Calculated properties

Q: What does harmonic transition-state theory on RPBE//rev-vdW-DF2 give for the reaction BHN(C(CH3)(NCH3))(CH3)* → Me-amd* + BH* on Ru(10-15) (Me-amd: N,N'-dimethylacetamidinate) (remark: a bond is so stretched that an adsorbate may be little more than its pieces; the barrier may be far too high, as the path may not begin at the reactant's lowest pose)?
A: The log10 of the forward rate constant in s⁻¹ (200 °C) is 5.5, the log10 of the forward rate constant in s⁻¹ (300 °C) is 6.8 and the log10 of the forward rate constant in s⁻¹ (400 °C) is 7.7.